We ran r2SCAN on PdS2SnTe2 [P2/m] and found that its density of states within about 0.2 eV of the Fermi energy is 0.192 states/eV per atom. We ran LAK on TiPtSiGe [Pmc21] (+4.5% biaxial strain in the (001) plane, other dimensions held) and found that its density of states within about 0.2 eV of the Fermi energy is 0.504 states/eV per atom, its E(ε) − E(0) is 52.68 meV/atom and its mean biaxial stress (tension positive) is 10.29 GPa. When HgOsTaZn [P4mm] (at 8 GPa) is calculated with WC, the density of states within about 0.2 eV of the Fermi energy is 0.506 states/eV per atom and the Fermi-surface average of vF is 4.497 10⁵ m/s. When HfN [F-43m] is calculated with PBEsol, the density of states within about 0.2 eV of the Fermi energy is 0.317 states/eV per atom, the Fermi-surface average of vF is 7.483 10⁵ m/s and the energy difference ΔE with respect to the P63/mmc phase is 333.4 meV/atom.